Simulation summary

crystal, system, theory, remark, "C 1s BE (vs. E_vac of the adsorbate-free surface, one-point calibration to experiment) [eV]"
bare β-Si3N4(0001), "C atom (bonded to 3 H and Si, and to Si of the surface) of intact adsorbed SiMe4, coverage 0.67 per nm²", PBEsol ΔSCF on r2SCAN+rVV10 geometries, "its lab check passed, but had no case like this; the surface is metastable, as it has a lower form; at best metastable, as a reacted form is lower", 290.40
"(2×1)-reconstructed Ge(100) surface with one Ge–OH and one Ge–H per dimer, all Ge–OH on the same side of the row", "C atom (in C5H2F6O2; bonded to O and 2 C, and to O of the surface) of reacted hexafluoroacetylacetone (enol) (turned into C5H3F6O3 (with OH from the slab, on Ge)), coverage 0.78 per nm²", PBEsol ΔSCF on r2SCAN+rVV10 geometries, "its lab check passed, but had no case like this; other products may be lower", 293.03